Simulation summary

Within HSE06 hybrid DFT, a (100)-oriented surface of TcCs2Br4I2 (I4/mmm) (3.9 Å film) is found to have a density of states within about 0.2 eV of the Fermi level of 0.627 states/eV per atom. A (0001)-oriented surface of MoTa2Ti6 (P-3) (5.6 Å film) was studied in HSE06 hybrid DFT (remark: doubtful: the cells may differ in a second way, such as a distortion that only some of them made, so their differences needn't come from the stated change), where its density of states within about 0.2 eV of the Fermi level equals 1.159 states/eV per atom. Within HSE06 hybrid DFT, a (010)-oriented surface of W2TaZrC4 (P21/m) (6.2 Å film) is found to have a density of states within about 0.2 eV of the Fermi level of 0.223 states/eV per atom. Within HISS, the (101) surface of YCu4Zn2 (I4/mmm) (7.8 Å film) is found to have a density of states within about 0.2 eV of the Fermi level of 0.451 states/eV per atom. Within BLYP, a (001)-oriented surface of Zn2AgLa (Pnma) (15.3 Å film) is found to have a density of states within about 0.2 eV of the Fermi level of 0.759 states/eV per atom. A two-dimensional crystal of Sn2MoHfSe8 (C2/m) (2 layers) was studied in DFT (PBEsol) (remark: not the ground state), where its density of states within about 0.2 eV of the Fermi level equals 0.499 states/eV per atom and its largest spin moment on one atom equals 0.000 μB. Al4Ru5Nb (P4/mmm) was studied in r2SCAN+D3(BJ)-ATM, where its density of states within about 0.2 eV of the Fermi level equals 0.567 states/eV per atom. The (100) surface of BaAu2GaAl (I-4m2) (8.9 Å film) was studied in PBEsol+D3, where its density of states within about 0.2 eV of the Fermi level equals 0.708 states/eV per atom.